Computed values

Task: estimate the GGA-PBE result for Ca2Er2Mg3 in I4/mmm.
Answer: volume 30.1 Å³/atom